Al4PAs3 (Pmm2, #25), uniaxial [001] strain of -1.5%; GW (G₀W₀@r²SCAN); theoretical minimum direct band gap 2.134 eV
zinc-blende gallium arsenide, uniaxial [111] strain of +2.4%; HSE06 hybrid DFT; theoretical minimum direct band gap 1.156 eV; strain energy 5.514 meV atom⁻¹; applied uniaxial stress (σ > 0 for tension) 3.307 GPa; vs expt.: unstrained GaAs (sphalerite, F-43m): band gap 1.42 eV (298 K)
zinc molybdate (I41/a, #88), 12 GPa; r2SCAN meta-GGA; theoretical minimum direct band gap 1.962 eV; vs expt.: ZnMoO4 (wolframite, P2/c) at ambient pressure: band gap 3.22 eV
Sc3In2GaN6 (scandium indium gallium nitride) (P3m1, #156); HSE06 hybrid DFT; theoretical minimum direct band gap 2.290 eV
cadmium sulphide (P42/mnm, #136), uniaxial [110] strain of -3.6%; GW (G₀W₀@HSE06); theoretical minimum direct band gap 2.491 eV; vs expt.: unstrained CdS (wurtzite, P63mc): band gap 2.42 eV (at Γ)
monteponite (cadmium oxide), -1.5% (110) biaxial strain; r2SCAN meta-GGA (remark: doubtful: the gap is so narrow that the bands may be crossed or inverted); theoretical minimum direct band gap 1.430 eV; vs expt.: unstrained CdO (Fm-3m): smallest direct gap 2.2 eV
SrCO3 (R3m); revTPSS; theoretical minimum direct band gap 4.880 eV
LaAuS2 (lanthanum gold sulfide) (R-3m, #166); DFT-LDA; theoretical minimum direct band gap 2.341 eV
Na2Pb2Se3 (C2/m); HSE06 hybrid DFT; theoretical minimum direct band gap 2.035 eV
lithium tetraselenophosphate (Pmn21, #31); GW (G₀W₀@HSE06); theoretical minimum direct band gap 3.846 eV
RbK2TlBr4 (rubidium potassium thallium bromide) (P2/m, #10), same cell size and shape as RbK2TlCl4; DD-RSH-CAM; theoretical minimum direct band gap 5.934 eV
CdZn2S3 (cadmium zinc sulfide) (I-4m2, #119), +3% (001) biaxial strain; GW (G₀W₀@PBE); theoretical minimum direct band gap 2.519 eV